Relaxed structures from a DFT study of these cases:
- a 2-atom Co cluster on bare hexagonal La2O3(0001)
- a single Co adatom on bare hexagonal La2O3(0001)
- a 3-atom Co cluster on bare hexagonal La2O3(0001)
- a 4-atom Co cluster on bare hexagonal La2O3(0001)
- a 5-atom Co cluster on bare hexagonal La2O3(0001)
- a 6-atom Co cluster on bare hexagonal La2O3(0001)

They can include metastable forms and reference structures, such as a clean host or a free molecule. Learned potentials proposed many of the starting structures, and made any amorphous part.

A slab (Co4La36O54, net moment 6 μB), relaxed in rev-vdW-DF2 with the first 45 atoms held:
94
Lattice="11.7859 0 0 -5.893 10.2069 0 0 0 28.8" pbc="T T F"
O 1.963 1.133 2
O 5.892 1.133 2
O 9.821 1.133 2
O -0.001 4.536 2
O 3.928 4.536 2
O 7.856 4.536 2
O -1.965 7.938 2
O 1.963 7.938 2
O 5.892 7.938 2
La -0.001 2.267 2.603
La 3.928 2.267 2.603
La 7.856 2.267 2.603
La -1.965 5.67 2.603
La 1.963 5.67 2.603
La 5.892 5.67 2.603
La -3.93 9.072 2.603
La -0.001 9.072 2.603
La 3.928 9.072 2.603
O 3.928 -0.001 4.106
O 7.856 -0.001 4.106
O 11.785 -0.001 4.106
O 1.963 3.401 4.106
O 5.892 3.401 4.106
O 9.821 3.401 4.106
O -0.001 6.804 4.106
O 3.928 6.804 4.106
O 7.856 6.804 4.106
La 1.963 1.133 5.585
La 5.892 1.133 5.585
La 9.821 1.133 5.585
La -0.001 4.536 5.585
La 3.928 4.536 5.585
La 7.856 4.536 5.585
La -1.965 7.938 5.585
La 1.963 7.938 5.585
La 5.892 7.938 5.585
O -0.001 2.267 6.241
O 3.928 2.267 6.241
O 7.856 2.267 6.241
O -1.965 5.67 6.241
O 1.963 5.67 6.241
O 5.892 5.67 6.241
O -3.93 9.072 6.241
O -0.001 9.072 6.241
O 3.928 9.072 6.241
O 1.926 1.112 8.027
O 5.914 1.135 8.045
O 9.82 1.16 8.028
O 0.015 4.524 8.019
O 7.846 4.53 8.005
O 3.94 4.554 8.044
O 5.915 7.924 8.029
O -1.968 7.957 8.019
O 1.94 7.924 8.083
La 0.002 2.272 8.716
La 3.9 2.251 8.698
La 7.87 2.29 8.7
La 1.961 5.625 8.672
La -1.969 5.668 8.691
La 5.918 5.67 8.701
La -3.924 9.072 8.716
La -0.04 9.092 8.672
La 3.956 9.088 8.69
O 3.877 0.047 10.098
O 1.979 3.334 10.098
O 5.902 3.408 10.194
O -1.985 3.555 10.218
O -3.807 6.709 10.218
O -0.09 6.752 10.229
O 5.74 10.118 10.218
O 7.953 0.019 10.257
O 3.994 6.878 10.258
La 1.894 7.898 11.46
La 1.994 1.151 11.722
La 5.935 1.245 11.69
La -0.034 4.505 11.722
La 4.046 4.517 11.691
La -2.008 7.924 11.722
La 9.795 1.078 11.809
La 7.926 4.576 11.779
La 5.831 7.944 11.809
O -0.004 2.232 12.245
O -3.961 9.086 12.246
O 3.948 2.279 12.311
O 7.889 2.316 12.332
O 2.051 5.437 12.314
O 5.951 5.674 12.332
O -0.159 9.264 12.313
O -1.987 5.657 12.729
O 3.979 9.102 12.716
Co -0.667 6.42 13.847
Co 1.598 6.424 13.861
Co 0.469 8.379 13.861
Co 2.721 8.376 13.922

A slab (Co4La36O54, net moment 6 μB), relaxed in PBEsol with the first 45 atoms held:
94
Lattice="11.7859 0 0 -5.893 10.2069 0 0 0 28.8" pbc="T T F"
O 1.963 1.133 2
O 5.892 1.133 2
O 9.821 1.133 2
O -0.001 4.536 2
O 3.928 4.536 2
O 7.856 4.536 2
O -1.965 7.938 2
O 1.963 7.938 2
O 5.892 7.938 2
La -0.001 2.267 2.603
La 3.928 2.267 2.603
La 7.856 2.267 2.603
La -1.965 5.67 2.603
La 1.963 5.67 2.603
La 5.892 5.67 2.603
La -3.93 9.072 2.603
La -0.001 9.072 2.603
La 3.928 9.072 2.603
O 3.928 -0.001 4.106
O 7.856 -0.001 4.106
O 11.785 -0.001 4.106
O 1.963 3.401 4.106
O 5.892 3.401 4.106
O 9.821 3.401 4.106
O -0.001 6.804 4.106
O 3.928 6.804 4.106
O 7.856 6.804 4.106
La 1.963 1.133 5.585
La 5.892 1.133 5.585
La 9.821 1.133 5.585
La -0.001 4.536 5.585
La 3.928 4.536 5.585
La 7.856 4.536 5.585
La -1.965 7.938 5.585
La 1.963 7.938 5.585
La 5.892 7.938 5.585
O -0.001 2.267 6.241
O 3.928 2.267 6.241
O 7.856 2.267 6.241
O -1.965 5.67 6.241
O 1.963 5.67 6.241
O 5.892 5.67 6.241
O -3.93 9.072 6.241
O -0.001 9.072 6.241
O 3.928 9.072 6.241
O 1.955 1.129 7.984
O 5.891 1.135 7.993
O 9.83 1.128 7.984
O -0.003 4.526 8.013
O 3.929 4.535 7.992
O 7.856 4.536 7.988
O -1.975 7.941 8.013
O 1.972 7.943 8.015
O 5.892 7.949 7.985
La 0 2.262 8.644
La 3.916 2.261 8.634
La 7.867 2.264 8.64
La 5.894 5.681 8.641
La -3.934 9.076 8.643
La 3.933 9.075 8.642
La -1.968 5.669 8.659
La 1.963 5.668 8.659
La -0.003 9.073 8.66
O -0.004 6.801 10.033
O 3.906 0.058 10.105
O 7.88 0.057 10.111
O 2.004 3.355 10.104
O 9.777 3.352 10.114
O 3.989 6.794 10.112
O 7.792 6.792 10.114
O 5.89 10.205 10.104
O 5.904 3.409 10.191
La 1.939 1.119 11.574
La 5.884 1.107 11.594
La 9.863 1.111 11.575
La -0.006 4.524 11.57
La 3.901 4.542 11.594
La 7.867 4.542 11.607
La -1.979 7.94 11.569
La 1.975 7.945 11.572
La 5.893 7.987 11.575
O 0.003 2.277 12.143
O -1.95 5.679 12.075
O 1.937 5.681 12.088
O -0.005 9.044 12.087
O -3.92 9.072 12.143
O 3.921 9.069 12.145
O 3.796 2.192 12.411
O 7.984 2.172 12.404
O 5.873 5.829 12.404
Co 4.912 2.836 13.703
Co 7.113 2.761 13.896
Co 5.947 4.779 13.895
Co 6.242 3.604 15.652

A slab (Co4La36O54, net moment 6 μB), relaxed in rev-vdW-DF2 with the first 45 atoms held:
94
Lattice="11.7859 0 0 -5.893 10.2069 0 0 0 28.8" pbc="T T F"
O 1.963 1.133 2
O 5.892 1.133 2
O 9.821 1.133 2
O -0.001 4.536 2
O 3.928 4.536 2
O 7.856 4.536 2
O -1.965 7.938 2
O 1.963 7.938 2
O 5.892 7.938 2
La -0.001 2.267 2.603
La 3.928 2.267 2.603
La 7.856 2.267 2.603
La -1.965 5.67 2.603
La 1.963 5.67 2.603
La 5.892 5.67 2.603
La -3.93 9.072 2.603
La -0.001 9.072 2.603
La 3.928 9.072 2.603
O 3.928 -0.001 4.106
O 7.856 -0.001 4.106
O 11.785 -0.001 4.106
O 1.963 3.401 4.106
O 5.892 3.401 4.106
O 9.821 3.401 4.106
O -0.001 6.804 4.106
O 3.928 6.804 4.106
O 7.856 6.804 4.106
La 1.963 1.133 5.585
La 5.892 1.133 5.585
La 9.821 1.133 5.585
La -0.001 4.536 5.585
La 3.928 4.536 5.585
La 7.856 4.536 5.585
La -1.965 7.938 5.585
La 1.963 7.938 5.585
La 5.892 7.938 5.585
O -0.001 2.267 6.241
O 3.928 2.267 6.241
O 7.856 2.267 6.241
O -1.965 5.67 6.241
O 1.963 5.67 6.241
O 5.892 5.67 6.241
O -3.93 9.072 6.241
O -0.001 9.072 6.241
O 3.928 9.072 6.241
O 1.956 1.129 8.018
O 5.894 1.132 8.036
O 9.829 1.133 8.018
O -0.001 4.528 8.045
O 3.928 4.537 8.036
O 7.855 4.535 8.03
O -1.972 7.942 8.045
O 1.966 7.939 8.042
O 5.896 7.945 8.018
La 0 2.263 8.688
La 3.916 2.261 8.682
La 7.869 2.262 8.688
La -1.965 5.67 8.705
La 1.96 5.672 8.707
La 5.893 5.684 8.689
La -3.933 9.075 8.688
La -0.001 9.069 8.707
La 3.93 9.073 8.687
O -0.009 6.799 10.122
O 7.898 0.039 10.189
O 3.902 0.053 10.188
O 1.997 3.35 10.188
O 9.786 3.36 10.196
O 3.983 6.82 10.189
O 7.8 6.793 10.196
O 5.888 10.204 10.186
O 5.894 3.402 10.282
La 1.934 1.115 11.691
La 5.88 1.117 11.707
La 9.862 1.105 11.693
La -0.004 4.523 11.698
La 3.909 4.53 11.708
La 7.869 4.541 11.719
La -1.976 7.94 11.699
La 1.984 7.948 11.702
La 5.891 7.985 11.693
O -1.951 5.678 12.241
O 1.944 5.678 12.232
O -0.002 9.049 12.233
O 0.004 2.271 12.3
O -3.923 9.072 12.299
O 3.926 9.07 12.319
O 3.805 2.196 12.537
O 7.977 2.176 12.515
O 5.873 5.818 12.515
Co 4.909 2.833 13.873
Co 7.136 2.757 14.057
Co 5.957 4.799 14.057
Co 6.279 3.624 15.838

A slab (Co5La36O54, net moment 9 μB), relaxed in r2SCAN+rVV10 with the first 45 atoms held:
95
Lattice="11.7859 0 0 -5.893 10.2069 0 0 0 28.8" pbc="T T F"
O 1.963 1.133 2
O 5.892 1.133 2
O 9.821 1.133 2
O -0.001 4.536 2
O 3.928 4.536 2
O 7.856 4.536 2
O -1.965 7.938 2
O 1.963 7.938 2
O 5.892 7.938 2
La -0.001 2.267 2.603
La 3.928 2.267 2.603
La 7.856 2.267 2.603
La -1.965 5.67 2.603
La 1.963 5.67 2.603
La 5.892 5.67 2.603
La -3.93 9.072 2.603
La -0.001 9.072 2.603
La 3.928 9.072 2.603
O 3.928 -0.001 4.106
O 7.856 -0.001 4.106
O 11.785 -0.001 4.106
O 1.963 3.401 4.106
O 5.892 3.401 4.106
O 9.821 3.401 4.106
O -0.001 6.804 4.106
O 3.928 6.804 4.106
O 7.856 6.804 4.106
La 1.963 1.133 5.585
La 5.892 1.133 5.585
La 9.821 1.133 5.585
La -0.001 4.536 5.585
La 3.928 4.536 5.585
La 7.856 4.536 5.585
La -1.965 7.938 5.585
La 1.963 7.938 5.585
La 5.892 7.938 5.585
O -0.001 2.267 6.241
O 3.928 2.267 6.241
O 7.856 2.267 6.241
O -1.965 5.67 6.241
O 1.963 5.67 6.241
O 5.892 5.67 6.241
O -3.93 9.072 6.241
O -0.001 9.072 6.241
O 3.928 9.072 6.241
O 1.96 1.142 8.043
O 5.894 1.141 8.044
O 9.821 1.141 8.013
O -0.009 4.534 8.011
O 3.927 4.532 8.032
O 7.862 4.534 8.01
O -1.966 7.926 8.014
O 1.964 7.938 8.021
O 5.89 7.938 8.021
La -0.005 2.273 8.676
La 3.928 2.265 8.704
La 7.862 2.274 8.675
La -1.965 5.671 8.677
La 1.954 5.665 8.68
La 5.903 5.666 8.68
La -3.919 9.066 8.687
La -0.01 9.065 8.687
La 3.929 9.077 8.671
O -1.967 10.15 10.094
O 9.82 3.396 10.169
O 1.915 3.461 10.175
O 5.943 3.459 10.175
O 0.016 6.783 10.151
O 3.929 6.834 10.237
O 7.838 6.783 10.153
O 2.015 10.197 10.183
O 5.844 10.197 10.182
La 1.937 1.129 11.662
La 5.919 1.13 11.661
La 9.821 1.157 11.67
La -0.043 4.505 11.663
La 3.927 4.499 11.694
La 7.899 4.504 11.663
La -1.965 7.933 11.672
La 1.943 7.968 11.662
La 5.913 7.966 11.663
O 3.93 2.216 12.096
O -1.964 5.669 12.244
O -3.914 9.083 12.224
O -0.013 9.084 12.221
O -0.006 2.259 12.263
O 7.866 2.259 12.266
O 1.817 5.681 12.424
O 6.042 5.68 12.426
O 3.93 9.175 12.477
Co 3.928 7.996 13.95
Co 2.763 5.892 13.988
Co 5.095 5.89 13.989
Co 3.927 4.35 15.188
Co 3.93 6.621 15.849

A slab (Co5La36O54, net moment 9 μB), relaxed in r2SCAN+rVV10 with the first 45 atoms held:
95
Lattice="11.7859 0 0 -5.893 10.2069 0 0 0 28.8" pbc="T T F"
O 1.963 1.133 2
O 5.892 1.133 2
O 9.821 1.133 2
O -0.001 4.536 2
O 3.928 4.536 2
O 7.856 4.536 2
O -1.965 7.938 2
O 1.963 7.938 2
O 5.892 7.938 2
La -0.001 2.267 2.603
La 3.928 2.267 2.603
La 7.856 2.267 2.603
La -1.965 5.67 2.603
La 1.963 5.67 2.603
La 5.892 5.67 2.603
La -3.93 9.072 2.603
La -0.001 9.072 2.603
La 3.928 9.072 2.603
O 3.928 -0.001 4.106
O 7.856 -0.001 4.106
O 11.785 -0.001 4.106
O 1.963 3.401 4.106
O 5.892 3.401 4.106
O 9.821 3.401 4.106
O -0.001 6.804 4.106
O 3.928 6.804 4.106
O 7.856 6.804 4.106
La 1.963 1.133 5.585
La 5.892 1.133 5.585
La 9.821 1.133 5.585
La -0.001 4.536 5.585
La 3.928 4.536 5.585
La 7.856 4.536 5.585
La -1.965 7.938 5.585
La 1.963 7.938 5.585
La 5.892 7.938 5.585
O -0.001 2.267 6.241
O 3.928 2.267 6.241
O 7.856 2.267 6.241
O -1.965 5.67 6.241
O 1.963 5.67 6.241
O 5.892 5.67 6.241
O -3.93 9.072 6.241
O -0.001 9.072 6.241
O 3.928 9.072 6.241
O 1.993 1.137 8.037
O 5.883 1.135 8.001
O 9.812 1.083 7.983
O 3.947 4.508 8.034
O 2.004 7.971 7.982
O 5.839 7.966 7.983
O 7.865 4.54 8.094
O -0.03 4.55 8.134
O -1.961 7.928 8.102
La -0.021 2.214 8.682
La 7.863 2.228 8.694
La 3.946 2.258 8.688
La -1.999 5.686 8.715
La 2.004 5.709 8.679
La 5.879 5.714 8.695
La -3.979 9.064 8.69
La 0.041 9.083 8.693
La 3.926 9.074 8.706
O 7.546 6.991 10.094
O 0.041 0.073 10.165
O 9.818 3.012 10.209
O 1.988 3.402 10.23
O 3.879 6.722 10.175
O 0.354 6.98 10.21
O 7.725 0.079 10.267
O 5.973 3.319 10.271
O -1.862 10.18 10.267
O -2.019 5.707 11.255
La 0.013 4.55 11.454
La 7.797 4.511 11.626
La -1.992 8.017 11.6
La 2.02 1.128 11.71
La 3.968 4.491 11.716
La 5.915 7.925 11.717
La 5.913 1.111 11.8
La 9.835 1.156 11.776
La 1.958 7.896 11.78
O 3.928 9.07 12.187
O 3.958 2.248 12.324
O 5.902 5.653 12.29
O -3.916 9.08 12.297
O 0.141 2.221 12.535
O 2.079 5.579 12.564
O -0.047 9.091 12.649
O 7.811 2.263 12.676
Co -0.688 3.286 13.822
Co 0.763 5.631 13.909
Co -0.279 7.625 13.877
Co 8.859 3.209 13.959
Co -1.526 5.369 14.149

A slab (Co5La36O54, net moment 9 μB), relaxed in r2SCAN+rVV10 with the first 45 atoms held:
95
Lattice="11.7859 0 0 -5.893 10.2069 0 0 0 28.8" pbc="T T F"
O 1.963 1.133 2
O 5.892 1.133 2
O 9.821 1.133 2
O -0.001 4.536 2
O 3.928 4.536 2
O 7.856 4.536 2
O -1.965 7.938 2
O 1.963 7.938 2
O 5.892 7.938 2
La -0.001 2.267 2.603
La 3.928 2.267 2.603
La 7.856 2.267 2.603
La -1.965 5.67 2.603
La 1.963 5.67 2.603
La 5.892 5.67 2.603
La -3.93 9.072 2.603
La -0.001 9.072 2.603
La 3.928 9.072 2.603
O 3.928 -0.001 4.106
O 7.856 -0.001 4.106
O 11.785 -0.001 4.106
O 1.963 3.401 4.106
O 5.892 3.401 4.106
O 9.821 3.401 4.106
O -0.001 6.804 4.106
O 3.928 6.804 4.106
O 7.856 6.804 4.106
La 1.963 1.133 5.585
La 5.892 1.133 5.585
La 9.821 1.133 5.585
La -0.001 4.536 5.585
La 3.928 4.536 5.585
La 7.856 4.536 5.585
La -1.965 7.938 5.585
La 1.963 7.938 5.585
La 5.892 7.938 5.585
O -0.001 2.267 6.241
O 3.928 2.267 6.241
O 7.856 2.267 6.241
O -1.965 5.67 6.241
O 1.963 5.67 6.241
O 5.892 5.67 6.241
O -3.93 9.072 6.241
O -0.001 9.072 6.241
O 3.928 9.072 6.241
O 1.917 1.162 7.989
O 9.855 1.162 7.982
O -0.012 4.494 7.982
O 3.952 4.534 8.029
O 7.856 4.533 7.985
O 5.911 7.917 8.029
O 5.896 1.119 8.094
O -1.952 7.94 8.09
O 1.93 7.957 8.146
La -0.004 2.271 8.713
La 3.88 2.261 8.689
La 7.897 2.281 8.689
La -1.963 5.624 8.69
La 1.943 5.61 8.674
La 5.917 5.654 8.687
La -3.942 9.118 8.69
La -0.047 9.097 8.715
La 3.975 9.117 8.671
O 3.684 0.147 10.054
O 1.977 3.478 10.145
O 5.845 10.161 10.142
O 8.155 0.152 10.202
O 6.017 3.406 10.249
O 9.693 3.467 10.247
O -0.001 6.472 10.205
O 3.996 6.773 10.226
O 7.906 6.688 10.251
La 1.974 7.949 11.39
O -0.09 9.126 11.509
La 5.872 1.232 11.59
La -2.042 7.891 11.595
La 1.976 1.122 11.692
La 3.989 4.554 11.714
La 5.933 7.864 11.702
La 9.812 1.092 11.778
La 7.885 4.495 11.811
La 0.034 4.573 11.789
O 0.002 2.27 12.191
O 3.921 2.286 12.236
O -3.93 9.06 12.238
O 5.934 5.639 12.358
O 2.11 5.636 12.523
O 4.067 8.977 12.529
O 7.853 2.262 12.653
O -1.996 5.641 12.662
Co 0.338 8.869 13.675
Co 7.505 0.734 13.847
Co 1.313 6.809 13.786
Co -0.947 6.67 13.911
Co 2.747 8.989 13.855

A slab (Co5La36O54, net moment 9 μB), relaxed in r2SCAN+rVV10 with the first 45 atoms held:
95
Lattice="11.7859 0 0 -5.893 10.2069 0 0 0 28.8" pbc="T T F"
O 1.963 1.133 2
O 5.892 1.133 2
O 9.821 1.133 2
O -0.001 4.536 2
O 3.928 4.536 2
O 7.856 4.536 2
O -1.965 7.938 2
O 1.963 7.938 2
O 5.892 7.938 2
La -0.001 2.267 2.603
La 3.928 2.267 2.603
La 7.856 2.267 2.603
La -1.965 5.67 2.603
La 1.963 5.67 2.603
La 5.892 5.67 2.603
La -3.93 9.072 2.603
La -0.001 9.072 2.603
La 3.928 9.072 2.603
O 3.928 -0.001 4.106
O 7.856 -0.001 4.106
O 11.785 -0.001 4.106
O 1.963 3.401 4.106
O 5.892 3.401 4.106
O 9.821 3.401 4.106
O -0.001 6.804 4.106
O 3.928 6.804 4.106
O 7.856 6.804 4.106
La 1.963 1.133 5.585
La 5.892 1.133 5.585
La 9.821 1.133 5.585
La -0.001 4.536 5.585
La 3.928 4.536 5.585
La 7.856 4.536 5.585
La -1.965 7.938 5.585
La 1.963 7.938 5.585
La 5.892 7.938 5.585
O -0.001 2.267 6.241
O 3.928 2.267 6.241
O 7.856 2.267 6.241
O -1.965 5.67 6.241
O 1.963 5.67 6.241
O 5.892 5.67 6.241
O -3.93 9.072 6.241
O -0.001 9.072 6.241
O 3.928 9.072 6.241
O 5.88 1.125 8.023
O 9.835 1.129 8.013
O 1.964 1.172 8.023
O -0.023 4.52 8.013
O 3.947 4.52 8.017
O 7.857 4.548 8.009
O -1.95 7.921 8.034
O 5.879 7.92 8.034
O 1.963 7.968 8.088
La -0.003 2.262 8.706
La 3.93 2.262 8.71
La 7.859 2.274 8.679
La 1.961 5.633 8.668
La 5.895 5.648 8.686
La -1.966 5.65 8.686
La -3.929 9.098 8.686
La -0.04 9.095 8.672
La 3.968 9.101 8.669
O -5.822 10.204 10.095
O -2.046 10.201 10.095
O 7.885 0.099 10.218
O 5.991 3.384 10.182
O 9.721 3.374 10.185
O 1.954 3.548 10.178
O 0.035 6.696 10.208
O 3.897 6.705 10.222
O -3.929 6.824 10.187
La 1.96 7.963 11.417
La 1.953 1.097 11.684
La 5.893 1.186 11.714
La 9.797 1.183 11.718
La 7.854 4.5 11.707
La 0.005 4.564 11.737
La 3.913 4.572 11.743
La -2.042 7.87 11.673
La 5.97 7.863 11.673
O 0.013 2.28 12.206
O 3.897 2.287 12.192
O -0.157 9.075 12.184
O 4.116 9.083 12.245
O -1.981 5.638 12.277
O 5.905 5.634 12.284
O -3.928 9.058 12.307
O 7.855 2.362 12.595
O 1.953 5.661 12.575
Co 3.114 9.046 13.806
Co 0.844 9.084 13.773
Co 7.802 0.902 13.964
Co 1.979 6.864 14.051
Co 1.938 8.631 15.661

A slab (Co5La36O54, net moment 7 μB), relaxed in PBEsol with the first 45 atoms held:
95
Lattice="11.7859 0 0 -5.893 10.2069 0 0 0 28.8" pbc="T T F"
O 1.963 1.133 2
O 5.892 1.133 2
O 9.821 1.133 2
O -0.001 4.536 2
O 3.928 4.536 2
O 7.856 4.536 2
O -1.965 7.938 2
O 1.963 7.938 2
O 5.892 7.938 2
La -0.001 2.267 2.603
La 3.928 2.267 2.603
La 7.856 2.267 2.603
La -1.965 5.67 2.603
La 1.963 5.67 2.603
La 5.892 5.67 2.603
La -3.93 9.072 2.603
La -0.001 9.072 2.603
La 3.928 9.072 2.603
O 3.928 -0.001 4.106
O 7.856 -0.001 4.106
O 11.785 -0.001 4.106
O 1.963 3.401 4.106
O 5.892 3.401 4.106
O 9.821 3.401 4.106
O -0.001 6.804 4.106
O 3.928 6.804 4.106
O 7.856 6.804 4.106
La 1.963 1.133 5.585
La 5.892 1.133 5.585
La 9.821 1.133 5.585
La -0.001 4.536 5.585
La 3.928 4.536 5.585
La 7.856 4.536 5.585
La -1.965 7.938 5.585
La 1.963 7.938 5.585
La 5.892 7.938 5.585
O -0.001 2.267 6.241
O 3.928 2.267 6.241
O 7.856 2.267 6.241
O -1.965 5.67 6.241
O 1.963 5.67 6.241
O 5.892 5.67 6.241
O -3.93 9.072 6.241
O -0.001 9.072 6.241
O 3.928 9.072 6.241
O 2.002 1.13 8.004
O 5.891 1.134 7.95
O 9.8 1.074 7.95
O 3.949 4.504 8.003
O 2.005 7.985 7.95
O 5.839 7.968 7.95
O -0.022 4.548 8.123
O 7.862 4.542 8.087
O -1.969 7.931 8.088
La -0.03 2.18 8.632
La 2.024 5.738 8.632
La 3.961 2.248 8.659
La 7.857 2.217 8.665
La -2.002 5.691 8.676
La 5.864 5.731 8.661
La -3.997 9.065 8.661
La 0.044 9.096 8.666
La 3.934 9.069 8.682
O 7.539 6.986 10.019
O 0.028 0.076 10.058
O 9.854 3.015 10.117
O 3.877 6.737 10.06
O 0.35 6.97 10.117
O 7.645 0.121 10.235
O 2.066 3.342 10.23
O 4.104 0.026 10.256
O 5.956 3.238 10.255
La 0.034 4.514 11.229
O -2.068 5.73 11.316
La 7.724 4.506 11.504
La -2.005 8.067 11.503
La 5.897 7.934 11.632
La 2.041 1.162 11.676
La 9.854 1.19 11.717
La 3.943 4.456 11.676
La 1.93 7.88 11.718
La 5.938 1.107 11.795
O 3.915 9.079 12.047
O 5.853 5.664 12.16
O -3.945 9.109 12.157
O 3.982 2.237 12.325
O 0.12 2.172 12.498
O 2.106 5.612 12.498
O 7.88 2.339 12.651
O -0.051 9.017 12.651
Co -1.557 5.435 13.245
Co 9.118 3.383 13.601
Co -0.336 7.422 13.602
Co -0.478 3.481 13.67
Co 0.675 5.477 13.67

A slab (Co5La36O54, net moment 9 μB), relaxed in rev-vdW-DF2 with the first 45 atoms held:
95
Lattice="11.7859 0 0 -5.893 10.2069 0 0 0 28.8" pbc="T T F"
O 1.963 1.133 2
O 5.892 1.133 2
O 9.821 1.133 2
O -0.001 4.536 2
O 3.928 4.536 2
O 7.856 4.536 2
O -1.965 7.938 2
O 1.963 7.938 2
O 5.892 7.938 2
La -0.001 2.267 2.603
La 3.928 2.267 2.603
La 7.856 2.267 2.603
La -1.965 5.67 2.603
La 1.963 5.67 2.603
La 5.892 5.67 2.603
La -3.93 9.072 2.603
La -0.001 9.072 2.603
La 3.928 9.072 2.603
O 3.928 -0.001 4.106
O 7.856 -0.001 4.106
O 11.785 -0.001 4.106
O 1.963 3.401 4.106
O 5.892 3.401 4.106
O 9.821 3.401 4.106
O -0.001 6.804 4.106
O 3.928 6.804 4.106
O 7.856 6.804 4.106
La 1.963 1.133 5.585
La 5.892 1.133 5.585
La 9.821 1.133 5.585
La -0.001 4.536 5.585
La 3.928 4.536 5.585
La 7.856 4.536 5.585
La -1.965 7.938 5.585
La 1.963 7.938 5.585
La 5.892 7.938 5.585
O -0.001 2.267 6.241
O 3.928 2.267 6.241
O 7.856 2.267 6.241
O -1.965 5.67 6.241
O 1.963 5.67 6.241
O 5.892 5.67 6.241
O -3.93 9.072 6.241
O -0.001 9.072 6.241
O 3.928 9.072 6.241
O 1.99 1.129 8.037
O 5.895 1.132 7.992
O 9.807 1.089 7.987
O 3.945 4.515 8.036
O 1.995 7.972 7.986
O 5.845 7.965 7.986
O 7.869 4.538 8.103
O -1.962 7.926 8.104
O -0.029 4.552 8.16
La -0.023 2.197 8.682
La 7.861 2.222 8.705
La 3.955 2.251 8.7
La -2.007 5.694 8.724
La 2.014 5.724 8.681
La 5.875 5.721 8.699
La -3.983 9.062 8.699
La 0.041 9.091 8.705
La 3.927 9.073 8.721
O 7.589 6.958 10.073
O 0.009 0.059 10.152
O 9.832 3.052 10.216
O 3.88 6.764 10.151
O 0.308 6.969 10.216
O 4.062 0.02 10.286
O 7.722 0.078 10.287
O 5.942 3.274 10.287
O 2.047 3.353 10.258
La 0.026 4.523 11.395
O -2.052 5.719 11.504
La 7.76 4.499 11.614
La -1.982 8.04 11.613
La 2.041 1.147 11.748
La 3.956 4.462 11.746
La 5.902 7.933 11.726
La 9.85 1.171 11.819
La 1.946 7.894 11.819
La 5.934 1.109 11.867
O 3.922 9.075 12.239
O 5.874 5.664 12.278
O -3.933 9.092 12.278
O 3.977 2.239 12.425
O 0.14 2.218 12.553
O 2.079 5.572 12.555
O 7.856 2.287 12.715
O -0.019 9.063 12.714
Co -1.595 5.455 13.614
Co -0.621 3.39 13.853
Co 8.998 3.387 13.897
Co 0.684 5.632 13.859
Co -0.395 7.513 13.885

A slab (Co5La36O54, net moment 7 μB), relaxed in PBEsol with the first 45 atoms held:
95
Lattice="11.7859 0 0 -5.893 10.2069 0 0 0 28.8" pbc="T T F"
O 1.963 1.133 2
O 5.892 1.133 2
O 9.821 1.133 2
O -0.001 4.536 2
O 3.928 4.536 2
O 7.856 4.536 2
O -1.965 7.938 2
O 1.963 7.938 2
O 5.892 7.938 2
La -0.001 2.267 2.603
La 3.928 2.267 2.603
La 7.856 2.267 2.603
La -1.965 5.67 2.603
La 1.963 5.67 2.603
La 5.892 5.67 2.603
La -3.93 9.072 2.603
La -0.001 9.072 2.603
La 3.928 9.072 2.603
O 3.928 -0.001 4.106
O 7.856 -0.001 4.106
O 11.785 -0.001 4.106
O 1.963 3.401 4.106
O 5.892 3.401 4.106
O 9.821 3.401 4.106
O -0.001 6.804 4.106
O 3.928 6.804 4.106
O 7.856 6.804 4.106
La 1.963 1.133 5.585
La 5.892 1.133 5.585
La 9.821 1.133 5.585
La -0.001 4.536 5.585
La 3.928 4.536 5.585
La 7.856 4.536 5.585
La -1.965 7.938 5.585
La 1.963 7.938 5.585
La 5.892 7.938 5.585
O -0.001 2.267 6.241
O 3.928 2.267 6.241
O 7.856 2.267 6.241
O -1.965 5.67 6.241
O 1.963 5.67 6.241
O 5.892 5.67 6.241
O -3.93 9.072 6.241
O -0.001 9.072 6.241
O 3.928 9.072 6.241
O 5.862 1.125 7.987
O 9.852 1.127 7.984
O 1.962 1.189 7.971
O -0.033 4.511 7.981
O 3.96 4.512 7.982
O 7.856 4.558 7.966
O -1.946 7.916 8.024
O 5.873 7.914 8.024
O 1.963 7.972 8.08
La 7.858 2.273 8.644
La 1.962 5.612 8.638
La -0.047 9.114 8.638
La 3.973 9.116 8.636
La 0.007 2.257 8.667
La 3.918 2.257 8.666
La -1.973 5.639 8.655
La 5.9 5.639 8.654
La -3.929 9.115 8.657
O 0.12 0.041 9.995
O 3.8 0.049 9.992
O 7.868 0.152 10.115
O 1.964 3.607 10.138
O 6.084 3.347 10.169
O 9.629 3.347 10.166
O 0.027 6.61 10.185
O 3.902 6.615 10.189
O 7.859 6.798 10.165
La 1.967 7.96 11.255
La 1.964 1.083 11.602
La 5.884 1.208 11.595
La 9.826 1.203 11.599
La -2.058 7.813 11.606
La 5.985 7.816 11.601
La 7.856 4.44 11.7
La 0.037 4.596 11.713
La 3.891 4.597 11.714
O -0.196 9.109 11.962
O 4.126 9.107 11.991
O 0.034 2.289 12.078
O 3.892 2.291 12.082
O -1.997 5.607 12.236
O 5.925 5.61 12.235
O -3.929 9.032 12.207
O 1.963 5.628 12.622
O 7.854 2.266 12.67
Co 0.801 9.075 13.523
Co 3.116 9.076 13.541
Co 7.849 0.756 13.759
Co 1.956 7.074 13.764
Co 1.944 8.805 15.36
